r2SCAN+rVV10 run on freestanding (011)-oriented monoclinic HfO2 (P21/c) thin film with a thickness of 8 cation layers, bare 1×2 slab (remark: not checked against measurements) finished: effective coordination number in cation layer 1 from the surface, averaged over both faces = 5.3, effective coordination number in cation layer 2 from the surface, averaged over both faces = 6.4, effective coordination number in cation layer 3 from the surface, averaged over both faces = 6.8, effective coordination number in cation layer 4 from the surface, averaged over both faces = 6.8
r2SCAN+rVV10 run on freestanding (100)-oriented antipolar Pbca ZrO2 thin film with a thickness of 6 cation layers, orientation given for a 10.1 × 5.3 × 5.1 Å bulk cell, each surface with 2 NH in place of 2 O per 27 Å² (remark: not checked against measurements) finished: effective coordination number in cation layer 1 from the surface, averaged over both faces = 5.7, effective coordination number in cation layer 2 from the surface, averaged over both faces = 6.7, effective coordination number in cation layer 3 from the surface, averaged over both faces = 6.9
r2SCAN+rVV10 run on a free-standing (011) film of 8 cation layers cut from polar orthorhombic (Pca21) Hf0.5Zr0.5O2, polar axis c, Hf and Zr in alternate planes, in-plane lattice relaxed, with areas as cut, with 1 × (OH⁻ added on the positive face and H⁺ added on the negative face) per 37 Å² cell (remark: not checked against measurements) finished: effective co-ordination number of cation layer 1, counting inwards from the face with positive bound polarisation charge = 5.6, effective co-ordination number of cation layer 2, counting inwards from the face with positive bound polarisation charge = 6.5, effective co-ordination number of cation layer 3, counting inwards from the face with positive bound polarisation charge = 6.8, effective co-ordination number of cation layer 4, counting inwards from the face with positive bound polarisation charge = 6.7, effective co-ordination number of cation layer 5, counting inwards from the face with positive bound polarisation charge = 6.7, effective co-ordination number of cation layer 6, counting inwards from the face with positive bound polarisation charge = 6.7